{"formula": "AgTe₂Zn (110) surface", "sg": "I-42d", "case": "4.4 Å thick", "xc": "DFT-r2SCAN", "theoretical energy band gap [eV]": 0.00}
{"formula": "B₂CSe", "sg": "I-42d", "xc": "MACE-MPA-0 (machine-learned potential)", "average volume per atom [Å^3/atom]": 10.2}
{"formula": "MgSnGe2O6", "sg": "C2/c", "case": "(001) surface, 8.0 Å film", "xc": "HISS", "ionization potential (IP) [eV]": 7.27}
{"formula": "Pd3B", "sg": "P6322", "xc": "PBEsol+DMFT", "largest paramagnetic-state d-shell local moment at long times [μ_B]": 0.000, "largest instantaneous d-shell magnetic moment [μ_B]": 0.771, "m*/m_band": 1.036}
{"formula": "BeHgMgS₃ (11-20) surface", "sg": "P3m1", "case": "5.8 Å thick", "xc": "DFT-PBEsol", "surface formation energy [J/m2]": 0.34}
{"formula": "BaLa₂Pt (11-20) surface", "sg": "R-3m", "case": "8.4 Å thick", "xc": "HISS", "WF [eV]": 2.66}
{"formula": "RuTa₂", "sg": "P-3m1", "xc": "DFT (LDA)", "density of states within about 0.4 eV of the Fermi energy [states/eV per atom]": 0.552}
{"formula": "PdS (11-20) surface", "sg": "P6₃/mmc", "case": "10.8 Å thick", "xc": "DFT-PBEsol", "mean nearest-neighbour distance [Å]": 2.436, "vertical distance between the film's topmost and bottommost nuclei [Å]": 8.956, "separation of the closest pair of atoms [Å]": 2.381}